DFT results

Mo diffusion along the Σ7 (21-30)[0001] symmetric tilt grain boundary in hcp Ru; DFT (PBEsol) (remark: the same calculation in r2SCAN missed its lab check; may depend on the cell's width); activation energy for diffusion along [0001] (including any defect formation energy): 2.77 eV; minimum activation energy over directions, referenced to bulk diffusion: -2.79 eV; effective boundary activation energy with segregation, Qgb + E_seg, minus the bulk activation energy (lowest-Q direction): -3.26 eV
O diffusion along the Σ7 (111) twist grain boundary in fcc Cu; r2SCAN meta-GGA (remark: this method missed its lab check); activation energy for diffusion along [32̄1̄] (including any defect formation energy): 0.90 eV; activation energy for diffusion along [145̄] (including any defect formation energy): 0.90 eV; minimum activation energy over directions, referenced to bulk diffusion: 0.30 eV; effective boundary activation energy with segregation, Qgb + E_seg, minus the bulk activation energy (lowest-Q direction): -0.48 eV
Zn diffusion along the coincidence interface of Ru(0001) with Si-terminated 3C-SiC(111), lattices matched 4:3 by surface cells, in-plane rotation 30°, SiC lattice strained to fit by 1.4% and 1.4%; RPBE (remark: the same calculation in r2SCAN missed its lab check; an idealized interface); activation energy for diffusion along [21̄1̄0] (including any defect formation energy): 3.45 eV; activation energy for diffusion along [011̄0] (including any defect formation energy): 3.45 eV; minimum activation energy over directions, referenced to bulk diffusion: -0.96 eV; effective boundary activation energy with segregation, Qgb + E_seg, minus the bulk activation energy (lowest-Q direction): -1.67 eV
grain-boundary diffusion of O along the Σ11 (113)[11̄0] symmetric tilt boundary of fcc Ir; RPBE (remark: the same calculation in r2SCAN missed its lab check); activation energy for diffusion along [11̄0] (including any defect formation energy): 1.78 eV; activation energy for diffusion along [332̄] (including any defect formation energy): 2.34 eV; minimum activation energy over directions, referenced to bulk diffusion: -0.85 eV; effective boundary activation energy with segregation, Qgb + E_seg, minus the bulk activation energy (lowest-Q direction): -1.49 eV
diffusion of S along the fcc Rh Σ5 (310)[001] symmetric tilt GB; RPBE (remark: the same calculation in r2SCAN missed its lab check); activation energy for diffusion along [001] (including any defect formation energy): 1.14 eV; activation energy for diffusion along [13̄0] (including any defect formation energy): 1.12 eV; minimum activation energy over directions, referenced to bulk diffusion: -0.95 eV; effective boundary activation energy with segregation, Qgb + E_seg, minus the bulk activation energy (lowest-Q direction): -2.60 eV
Cl diffusion along the Σ11 (113)[1-10] symmetric tilt grain boundary in bcc Mo; r2SCAN meta-GGA (remark: this method missed its lab check); activation energy for diffusion along [11̄0] (including any defect formation energy): 0.94 eV; activation energy for diffusion along [332̄] (including any defect formation energy): 3.58 eV; minimum activation energy over directions, referenced to bulk diffusion: -2.13 eV; effective boundary activation energy with segregation, Qgb + E_seg, minus the bulk activation energy (lowest-Q direction): -4.72 eV